DFT results

Formula  System  Functional  Interatomic distance d(In-Si) [angstrom]  Central atom–ligand distance d(In–Cl) [angstrom]  Bond angle ∠(Cl–In–Cl) [degrees]  Smallest chlorine–indium–silicon angle [degrees]  Maximum bond angle θ(Cl-In-Si) [degrees]
gaseous In(SiMe3)Cl2⁻  doublet, anion of: dichloro(trimethylsilyl)indium  ωB97X-D3(BJ)  2.584  2.475  105  101  103